Calculated properties

formula & symmetry & system & functional & remark & result \\
\hline
aqueous In-O scission with H$_3$PO$_4$ as the etching species (In(OH)$_2$(H$_2$O)-OIn(OH)$_2$(H$_2$O) cluster for In$_2$O$_3$) & - & 3 added explicit waters, c(etchant) = 1 mol/L, via initial addition of the new group to the metal & r2SCAN-D4/SMD//B3LYP-D4 & this method missed its lab check; includes the metal's uptake of water; the metal may hold too few waters; forms with a further bridge, which can be much lower, were left out & G$_{rel}$ of the product complex (25 °C, reference: infinitely separated reactants) -102.0 kJ/mol \\
polar orthorhombic (Pca21) ZrO2 with Na on 6.25% of the cation sites and compensating vacancies on 4.69% of the O sites & - & stress-free, one quasi-random Zr30Na2O61 cell & GGA-PBEsol & not checked against measurements & a-axis lattice parameter 5.234 Å; b 5.060 Å; lattice constant c 5.123 Å \\
bare amorphous Al2O3 & - & surface Al atom (bonded to 3 O, and to Cl of the adsorbate; 0.1 Å below the adsorbate-free surface's top heavy atom) beside reacted BCl3 (split into BCl2 (on Al and O) and Cl (on Al)), coverage 0.90 per nm² & HSE06 ΔSCF on r2SCAN+rVV10 geometries & its lab check passed, but had no case like this; one small patch, and a learned potential made the glass; other products may be lower & Al 2p3/2 core-level shift with respect to the substrate line 0.69 eV \\
(010)-oriented NiSi (Pnma axes, b shortest) with 14.2 oxygen atoms per square nanometer adsorbed on its previously bare surface & - & reaction 1/2 O2(g) → O(surface), surface unit cell of 1.13 nm² & rev-vdW-DF2//r2SCAN+rVV10 & not checked against measurements; a rebuilt layer, which a real surface needn't reach; the starting surface has a lower form & ΔE$_r$ averaged over coverage from 0 to this value -3.91 eV; interval-averaged reaction energy (coverage from 10.6/nm² to the current coverage) -3.98 eV \\
SiO$_2$(101) (α-cristobalite, single SiOH: 4.9 nm⁻²) & - & Ru atom (in C7H9O3Ru; bonded to 3 C, and to 2 O of the surface) of the adsorbed product of the step O-Ru(EtCp)* + O3 → O-Ru(EtCpO3)* (earlier: Ru(EtCp)(dmpd) binds at O-H and loses dmpd as Hdmpd; dmpd = 2,4-dimethylpentadienyl), adsorption density 0.61 nm⁻² & HSE06 ΔSCF on r2SCAN+rVV10 geometries & not checked against measurements; the product may have lower forms; about the mean of a spin-split line; less sure for a transition metal in a compound & core-level Ru 3d5/2 binding-energy shift (relative to Ru bonded to 10 C in gaseous Ru(EtCp)(dmpd)) 1.38 eV \\
diamond cubic Si & - & $\mathrm{Se_{Si}}$-$\mathrm{Pt_{Si}}$, total magnetic moment 1 μB for q = +1 and 2 μB for q = 0 & HSE & the spin is unsure & (+/0) level relative to the valence band maximum 0.71 eV; (+/0) level's depth below the conduction band minimum 0.43 eV \\
Ru interstitial in hydrogenated amorphous silicon carbonitride (a-SiCN:H, 21 at.% H) & - & charge state +3, E$_F$ at midgap, averaged over the lowest-energy site of each cell & HSE06 on r2SCAN geometries & not checked against measurements; the glass is a bond-switching model; charge or spin leaves the guest in some cells; the guest binds to a flaw of the glass in some cells; the glass settled further in some cells & solution energy referenced to the isolated Ru atom 0.23 eV \\
SiC & F$\bar{4}$3m, No. 216 & As_Si substitutional defect at a 90° Shockley partial with Si core, Burgers vector 1/6⟨112⟩, line along ⟨110⟩, glide plane (111), core structure: glide set, with the double-period reconstruction, one defect per 12.3 Å of line & r²SCAN & this method missed its lab check in Si & defect–dislocation binding energy for q = +1, positive for attraction 0.91 eV \\
Si(110)-Cl surface & - & neutral S atom on Si's site, surface cell area 1.25 nm² & r2SCAN+rVV10 & this method missed its lab check; includes a rearrangement of the surface; includes the strain of a crowded layer; the dopant has lost some of that site's bonds & segregation energy from the 6th to the 3rd atomic layer, negative if favorable 0.00 eV \\
GaAl7N8 & Cm & Ca on Ga's site, an ordered alloy & DD-RSH-CAM & - & minimum Ca–N interatomic distance in charge state -1 2.18 Å; off-center displacement of Ca (charge state -1) 0.04 Å \\
β-Si3N4(0001) with 6.0 NH2 and 6.0 NH per nm² & - & band of the antisymmetric N-C stretch of CH3 bonded to N (one mode per cell) at the reacting site after the step N-H* + SiMe3(NMe2) → N-SiMe2(NMe2)* + CH4, 1.5 nm² cell & GGA-PBEsol & not checked against measurements; the product may have lower forms & IR intensity per cell with the field normal to the surface 3.4 km/mol \\
IrAl & Pm-3m & Y migration by the vacancy mechanism, on Al's site, paired with a vacancy of Al & r²SCAN & not checked against measurements; the ideal crystal is unstable in this method & binding energy of the solute–vacancy pair (positive values mean binding) 0.05 eV \\
monoclinic HfO$_2$ & - & $\mathrm{Va_{O}}$-$\mathrm{S_{O}}$, first O site 3-coordinate by Hf, mean 2.08 Å, second O site 3-coordinate by Hf, mean 2.08 Å, spin-only moments 0 μB (charge +2) and 1 μB (charge +1), charge +1 in a higher-lying local minimum & HISS & it has rearranged away from the named sites; such values missed their lab check & E$_{em}$^vert (e⁻ capture, initial q = +2) 0.50 eV; vertical optical transition energy for electron ionization at q = +1 2.85 eV \\
a-GaZnO (Ga:Zn = 5:1) & - & Zn atom (bonded to 4 O at 1.96 to 2.00 Å), defect-free, melt-quenched sample 5 & LAK on r2SCAN geometries & such values missed their lab check; a learned potential made the glass & zinc-67 quadrupolar coupling C_Q -8.6 MHz \\
Ru2Si & Pnma & free-standing 0.7 nm thick (100) film, 16 atomic layers, both faces Ru-terminated and cut 0.18 Å above the next Si layer & PBEsol on rescaled r2SCAN geometries & not checked against measurements & excess energy with respect to bulk at 0 K with diamond-cubic silicon as the reference for surplus atoms 0.502 eV per atom; 0 K surface excess energy per nominal area with a diamond-cubic silicon reservoir for off-stoichiometric atoms 2.19 J/m² \\
Cu segregated at the Σ9 (114)[1$\bar{1}$0] symmetric tilt grain boundary in bcc W & - & one solute per 0.85 nm² of boundary area & r²SCAN & only its sign was checked against measurements & change in ideal work of separation per segregant atom, Rice-Wang thermodynamic model, segregant remaining at its as-fractured site (negative if embrittling) -0.92 eV; ΔW$_{sep}$ (solute at its as-cleaved surface site) -0.17 J/m² \\
VAl$_3$ & I4/mmm, No. 139 & mode I cleavage on (100), D022, cut plane spacing 1.87 Å, mixed V+Al termination on both fracture surfaces & r²SCAN & not checked against measurements; r2SCAN probably overstates the clean faces' magnetism & relaxed work of separation W$_{sep}$ in the 1×1 surface cell (both surfaces combined) 4.04 J/m²; rigid W$_{sep}$ (both faces together, unrelaxed) 4.12 J/m²; σ$_{max}$ of the rigid traction–separation curve 29.0 GPa; separation δ at maximum traction 0.49 Å; unrelaxed work of separation per bond broken 0.49 eV \\
C_Si–H complex near the SiO$_2$/4H-SiC(11$\bar{2}$0) interface & - & 6.8 Å on the 4H-SiC side of interface 1 & HSE & one site in one model; not checked against measurements & E$_{bind}$ of H (isolated-atom reference, positive = stable against loss of the atom), same charge 0 with and without the atom 1.63 eV; H binding energy E$_b$ (vs. free atom, positive = bound, E$_F$ at the 4H-SiC VBM) 3.09 eV; E$_{bind}$(H) (isolated-atom reference, exothermic positive, E$_F$ at midgap of 4H-SiC) 1.63 eV; BE w.r.t. free H atom (positive = bound, E$_F$ at 4H-SiC CB edge) 2.17 eV \\
amorphous In-Zn oxide (In:Zn = 1:1) & - & 11 O atoms (those within 4 Å of the defect) at interstitial H (charge -1; as H on metal; nearest metals Zn at 1.7 Å, Zn at 1.8 Å, Zn at 2.8 Å, Zn at 3.1 Å and In at 3.5 Å) & r²SCAN & not checked against measurements; a learned potential made the glass; usually not the lowest form at this charge; without the cell's charged background, about 0.2 eV higher per unit of positive charge & average initial-state O 1s core-level binding energy shift relative to the same atoms in the defect-free structure -0.14 eV \\
amorphous In-Ga oxide (In:Ga = 2:1) & - & H atom (of a hydroxyl; nearest O at 0.981 and 1.99 Å; its O has In at 2.19 Å (which has 6 O), In at 2.23 Å (6 O), Ga at 2.24 Å (6 O)) at interstitial H (charge -1; as a hydroxyl; nearest metals Ga at 2.6 Å, In at 2.7 Å, In at 2.7 Å, In at 2.8 Å and Ga at 3.0 Å) & r²SCAN & such values missed their lab check, which had only other elements; a learned potential made the glass; it may ionize in a larger cell; metals trap two of the electrons, and in HSE06 such forms are almost never as stable as charge +1 & C_Q(²H) 0.249 MHz; EFG tensor asymmetry 0.04 \\
Ru(0001) (clean) & - & band of the C-O stretch of CO bonded to Ru (mixed with the C-O stretch of CO bonded to W; one mode per cell) at the reacting site before the step W(CO)5* → W(CO)4* + CO* (earlier: W(CO)6 dissociates at its bond to CO), 1.0 nm² supercell & GGA-PBEsol & - & d$_{avg}$ of the bonds involved in the stretching mode 1.159 Å \\
amorphous La$_2$O$_3$ with one added In atom & - & charge state +1, averaged over cells & r²SCAN & a learned potential made the glass & In Bader charge, transition-state configuration of migration 0.68 e; total magnetic moment at the transition state of migration 0.0 μ_B; In nearest-neighbor distance at the top of the migration barrier 2.12 Å; saddle-point strain energy of the amorphous network during migration 1.14 eV \\
C & Fd$\bar{3}$m, No. 227 & interstitial boron atom at a 30° Shockley partial dislocation, Burgers vector 1/6⟨112⟩, line along ⟨110⟩, glide plane (111), core structure: glide set, with its core atoms paired along the line, one defect per 10.1 Å of line & r²SCAN & - & d$_{NN}$(B) at the dislocation core, q = 0 1.59 Å; Loewdin partial charge of the boron atom at the dislocation core, for overall defect charge 0 0.02 e; lowest-energy site to core center distance (q = 0) 1.7 Å; ΔV/V (Voronoi) of its most favorable site in the clean core (q = 0) 5.8 % \\
N-on-O substitutional defect near the amorphous HfO$_2$/amorphous InGa$_3$Zn$_2$O$_8$ heterointerface & - & 1.5 Å into the amorphous InGa3Zn2O8 from interface 1, at a site bonded to 2 Ga + 1 Hf, Fermi level at the VBM of amorphous InGa3Zn2O8, against N2 molecules and O2 molecules & HISS & one site in one model; includes a wider rearrangement of the stack; not converged with the cell's size; its depth differs with its charge; not checked against measurements & formation energy (q = +5) -11.59 eV; formation energy (q = +4) -8.66 eV \\
Al$_4$Sb$_3$As & P$\bar{4}$3m, No. 215 & $\mathrm{Sn_{As}}$ center, atomically ordered alloy & r2SCAN+rVV10 & - & Q$_{Bader}$(Sn), q = 0 -1.61 e; Q$_{Bader}$(Sn), q = -1 -1.89 e \\
gaseous SnMe2Et & - & name: ethyldimethyltin & G0W0@ωB97X-D3(BJ)//ωB97X-D3(BJ) & not checked against measurements & E$_B$ of occupied level 1 (numbered from the HOMO, degenerate levels grouped) 7.4 eV; E$_B$ of occupied level 2 (numbered from the HOMO, degenerate levels grouped) 9.4 eV; E$_B$ of occupied level 3 (numbered from the HOMO, degenerate levels grouped) 9.8 eV; E$_B$ of occupied level 4 (numbered from the HOMO, degenerate levels grouped) 10.2 eV; E$_B$ of occupied level 5 (numbered from the HOMO, degenerate levels grouped) 12.6 eV; E$_B$ of occupied level 6 (numbered from the HOMO, degenerate levels grouped) 13.0 eV \\
initially bare Al(110), then modified (added Br: 2.2 per nm²) & - & recoil ejection of Br from the surface, kick along the outward normal to the Br atom, which has 1 Br-Al bond to the surface and is outermost, 0.90 nm² cell at 0 K, one trajectory after a recoil of 3.346 eV, the departing fragment being the kicked atoms with any ligands that hung on them, less any that have broken away & r2SCAN molecular dynamics & - & m$_{sph}$ of the departing fragment at t = 21.57 fs 0.00 μ_B; m$_{sph}$ of the departing fragment at t = 40.65 fs 0.00 μ_B; m$_{sph}$ of the departing fragment at t = 71.81 fs 0.00 μ_B; m$_{sph}$ of the departing fragment at t = 124.84 fs 0.00 μ_B; m$_{sph}$ of the departing fragment at t = 156 fs 0.00 μ_B; m$_{sph}$ of the departing fragment at t = 239.95 fs 0.00 μ_B \\
polar orthorhombic (Pca21) Hf0.5Zr0.5O2 & - & (011) film at +1% biaxial strain, one quasi-random Hf16Zr16O64 cell, uniform polarization reversal through the tetragonal structure & r2SCAN+rVV10 & - & mean anion–cation relative displacement 0.558 Å; effective charge per anion over the polarization reversal path -1.94 e \\
gas-phase dissociative ionization e⁻ + CoCl2(NHMe2) → CoCl2⁺ + HNMe2 + 2 e⁻ & - & - & CCSD(T)//ωB97X-D3(BJ) & not checked against measurements & E$_{th}$ (thermochemical, 0 K) 12.07 eV \\
a-InGaO (In:Ga = 1:1) & - & Ga atom (bonded to 4 O; 3.76 Å from the defect) at interstitial H (charge +1; as a hydroxyl; nearest metals Ga at 2.4 Å, Ga at 2.4 Å, In at 2.8 Å, In at 2.9 Å and Ga at 3.0 Å) & HSE06 on r2SCAN geometries & such values missed their lab check; a learned potential made the glass; includes a lasting rearrangement of the glass & ⁷¹Ga NMR quadrupolar coupling parameter C_Q 18.4 MHz \\
MgZn7Se8 & F-43m & Cu on Zn's site, an ordered alloy, on the 4b site with 4 Se neighbours at a mean 2.47 Å, in the growth that favours it most, with chemical potentials relative to the elements of -0.37 eV for Cu and -1.67 eV for Zn & r2SCAN with HSE06 band edges & not checked against measurements & defect formation energy at the valence band maximum (q = -1) 1.54 eV; midgap formation energy 0.29 eV \\
Mo(110) (clean surface) & - & C atom (bonded to 3 H and Al) of intact adsorbed AlHMe2, adsorption density 0.89 nm⁻² & PBEsol ΔSCF on r2SCAN+rVV10 geometries & its lab check passed, but had no case like this; partly dissociated, with a bond stretched by over 18%; at best metastable, as a reacted form is lower & C 1s binding energy (referenced to the Fermi level, calibrated to one measured line) 283.57 eV \\